| Formula | Symmetry | Case | Theory | Result |
|---|---|---|---|---|
| cubic PdSrTe | F-43m, No. 216 | - | r²SCAN | enthalpy of formation -1.16 eV atom⁻¹ |
| trigonal Al3NiRu2 | P-3m1, No. 164 | biaxially strained by +4.5% in the (0001) plane, cell otherwise fixed | rSCAN | electronic DOS in a window of about ±0.2 eV centered on the Fermi energy 0.245 states/eV per atom |